Calculated properties

## Ge2STe in Pm
GGA-PBE results
unit-cell edge length a: 4.376 Å
b: 4.005 Å
lattice parameter c: 6.019 Å
density: 4.837 g/cm^3
average nearest-neighbor distance: 2.561 Å
cell angle beta (conventional cell): 97.07 °

## SrCuOS in Pm
DFT-LDA results
unit-cell edge length a: 6.377 Å
b: 3.370 Å
lattice parameter c: 6.407 Å
density: 4.952 g/cm^3
average nearest-neighbor distance: 2.104 Å
cell angle beta (conventional cell): 104.0 °

## GeSi3 in P-4m2
GGA-PBE results
unit-cell edge length a: 3.912 Å
lattice parameter c: 5.526 Å
density: 3.080 g/cm^3
average nearest-neighbor distance: 2.386 Å

## TiSSe, sheet
DFT-LDA results
unit-cell edge length a: 3.370 Å
average nearest-neighbor distance: 2.421 Å
thickness between the outermost atoms: 2.966 Å